Calculated properties

- WLa<sub>2</sub>N<sub>4</sub> (Fddd): r2SCAN meta-GGA strongest infrared line 693 cm-1, strongest infrared line's intensity 2272 km/mol, total infrared intensity 9979 km/mol, highest polar longitudinal frequency 813 cm-1
- ordered Mg<sub>0.2</sub>Zn<sub>0.8</sub>O (P3m1): r2SCAN meta-GGA vibrational free energy (50 K) 62 meV/atom, vibrational free energy (100 K) 60 meV/atom, vibrational free energy (200 K) 51 meV/atom, vibrational free energy (298 K) 33 meV/atom, vibrational free energy (600 K) -57 meV/atom, vibrational free energy (1000 K) -233 meV/atom
- RuTeSe (P2<sub>1</sub>3), calculated at 300 K: r2SCAN meta-GGA cubic forces at classical thermal displacements percent of harmonic 11, four phonon percent of heat carrying phonons scattering 4, tunnelling percent of conductivity 1
- Y<sub>2</sub>SeS<sub>2</sub> (Immm), calculated at 300 K: r2SCAN+rVV10 median speed (heat carriers along the best direction) 2.1 km/s, median lifetime (heat carriers along the best direction) 14 ps
- Cu2CdSnSe2S2 (C2), at 300 K: r2SCAN meta-GGA frequency below which heat is carried (50%) 27 cm-1, frequency below which heat is carried (90%) 56 cm-1
- MnRb<sub>3</sub>F<sub>7</sub> (P4/mbm): r2SCAN+U and HSE06 electronic permittivity 2.21, ionic permittivity 5.26, refractive index 1.49, birefringence 0.014, reflectance below the gap 0.038, electronic polarisability 12.8 Å³ per formula unit
- V<sub>2</sub>Cr<sub>2</sub>MgS<sub>8</sub> (Imm2): r2SCAN meta-GGA mean phonon frequency (Mg) 279 cm-1, mean phonon frequency (Cr) 209 cm-1, mean phonon frequency (V) 200 cm-1, mean phonon frequency (S) 256 cm-1
- C<sub>4</sub>H<sub>8</sub>Br<sub>2</sub>CdN<sub>8</sub> (P2<sub>1</sub>/c): r2SCAN+rVV10 and r2SCAN strongest infrared line 2220 cm-1, strongest infrared line's intensity 2752 km/mol, total infrared intensity 17148 km/mol, highest polar longitudinal frequency 3616 cm-1
- InAlTe2 (I-42d): r2SCAN+rVV10 (remark: has imaginary modes) most imaginary phonon frequency -29 cm-1, highest phonon frequency 347 cm-1, highest longitudinal phonon frequency at gamma 346 cm-1
- VCuF<sub>6</sub> (P-1): r2SCAN meta-GGA highest phonon frequency 767 cm-1, highest longitudinal phonon frequency at gamma 767 cm-1, mean phonon frequency 302 cm-1, Debye temperature of the mean phonon frequency 580 K, widest phonon gap 13 cm-1, zero point energy 56.2 meV/atom
- InGeF<sub>7</sub> (P2<sub>1</sub>): r2SCAN meta-GGA (remark: signs depend on the cell's orientation) Pockels coefficient (r61) -0.41 pm/V, Pockels coefficient (r32) 0.23 pm/V, Pockels coefficient (r41) -0.11 pm/V, Pockels coefficient (r12) 0.09 pm/V, Pockels coefficient (r63) 0.08 pm/V, Pockels coefficient (r52) -0.03 pm/V
- CoCaN (P4<sub>2</sub>/mmc), calculated at 600 K: r2SCAN meta-GGA lattice thermal conductivity 10 W/(m K), isotopically pure lattice thermal conductivity 11 W/(m K), lattice thermal conductivity in 100 nm grains 8.6 W/(m K), lattice thermal diffusivity 4.0 mm²/s, isochoric heat capacity 2.62 MJ/(m³ K), heat capacity weighted anharmonic linewidth percent of frequency 2.4
- wurtzite-derived Mg<sub>2</sub>SbN<sub>3</sub>: r2SCAN meta-GGA vibrational free energy (50 K) 75 meV/atom, vibrational free energy (100 K) 74 meV/atom, vibrational free energy (200 K) 68 meV/atom, vibrational free energy (298 K) 54 meV/atom, vibrational free energy (600 K) -21 meV/atom, vibrational free energy (1000 K) -174 meV/atom
- Al<sub>2</sub>Se<sub>3</sub> (aluminum selenide) (P3m1): r2SCAN+rVV10 isochoric specific heat at 298 K 0.389 J/(g K)
- CsPSeS<sub>2</sub> (Immm), calculated at 300 K: r2SCAN+rVV10 lattice thermal conductivity 0.73 W/(m K), isotopically pure lattice thermal conductivity 0.74 W/(m K), lattice thermal conductivity in 100 nm grains 0.63 W/(m K), lattice thermal diffusivity 0.60 mm²/s, isochoric heat capacity 1.22 MJ/(m³ K), heat capacity weighted anharmonic linewidth percent of frequency 4.5
- beta-NaFeO2-type lithium thioindate: r2SCAN meta-GGA elastic constant (C11) 68.0 GPa, elastic constant (C12) 31.1 GPa, elastic constant (C13) 24.7 GPa, elastic constant (C22) 58.4 GPa, elastic constant (C23) 24.0 GPa, elastic constant (C33) 73.2 GPa